First-principles data

We ran DFT-PBE on Ga2S3 (R-3c) and found that its ρ is 4.153 g/cm³, its mean NN distance is 2.429 Å, its cell parameter a is 6.224 Å, its lattice constant c is 16.85 Å and its average Ga-site bond length (6 nearest neighbors) is 2.493 Å. Experiment gives Ga2S3 (α) a density of 3.65 g/cm³.
We ran r2SCAN+rVV10 on Sn3GeSe8 (P2/m) (remark: doubtful) and found that its average electron effective mass is 0.41 m_e.
We ran DFT-r2SCAN on LiAg2Ge (Fm-3m) (on the lattice of LiAg2In) (remark: without LO-TO splitting) and found that its highest-frequency Γ mode without LO–TO splitting is 265 1/cm.
When Hg3Zn2CdS3Se3 (P31m) is calculated with DFT-PBEsol, the volume per atom is 24.7 Å^3/atom.
We ran DFT-PBEsol on Ba2LaTaO6 (C2/m) and found that its volume per atom is 15.8 Å^3/atom.
We ran DFT-PBE on BaSrTiSnO6 (Pmmm) (at p = 5 GPa) (remark: without LO-TO splitting) and found that its highest-frequency Γ mode without LO–TO splitting is 765 1/cm.
When BaScIr6Si4 (P6/mmm) (at p = 3 GPa) is calculated with DFT-PBEsol, the relative volume change is -1.425 %.
When FeCoSi2 (P21) is calculated with DFT (LDA), the magnetic moment is 0.23 μ_B/atom.